CrV2MoN4 in P3m1, P3m1 order with 9% unlike pairs by DFT-LDA => DOS within ~0.4 eV of EF 0.478 states/eV per atom
As4 Zr3 in I-43d, ε_[001] = -2.4%, uniaxial by DFT-LDA => DOS within ~0.4 eV of EF 0.279 states/eV per atom
Al4 Au1 Ni7 in Pm by DFT-LDA => DOS within ~0.4 eV of EF 0.538 states/eV per atom
La4 Pd1 Pt3 Si4 in C2 by DFT (PBEsol) => DOS within ~0.4 eV of EF 0.675 states/eV per atom
Ge4 Si1 Sn7 in P3m1 by MS2 => DOS within ~0.4 eV of EF 0.101 states/eV per atom
CaMg5ZnCu in C2 by BEEF-vdW => DOS within ~0.4 eV of EF 0.461 states/eV per atom
Ru1 Si1 Zr1 in Pnma, ε_[001] = +2.4%, uniaxial by r²SCAN+SOC => DOS within ~0.4 eV of EF 0.464 states/eV per atom
PtIn2 in I4/mcm by r²SCAN+rVV10 => DOS within ~0.4 eV of EF 0.381 states/eV per atom
B1 C1 Fe2 in P-6m2, cell parameters taken from Ru2BC by DFT (PBEsol) => DOS within ~0.4 eV of EF 0.768 states/eV per atom, spin polarization around the Fermi energy -1.03 %, highest spin moment of any atom 0.655 μ_B
MnFe8Ru3Pd4 in P4mm by DFT (PBEsol) (remark: doubtful) => DOS within ~0.4 eV of EF 1.081 states/eV per atom, spin polarization around the Fermi energy -12.87 %, arithmetic mean of the Voigt and Reuss shear moduli 117.6 GPa, E_Hill 293.3 GPa, elastic tensor component C11 407.8 GPa, elastic tensor component C12 41.20 GPa
Al3 Fe1 Ru4 in P4/mmm, uniaxial [001] strain of -2.25%, laterally clamped by r2SCAN meta-GGA => DOS within ~0.4 eV of EF 0.610 states/eV per atom, highest spin moment of any atom 2.768 μ_B, strain energy 8.569 meV per atom, σ (uniaxial, tension positive) -8.966 GPa
Mg2HgSe3 in C2/m by DFT-LDA => DOS within ~0.4 eV of EF 0.217 states/eV per atom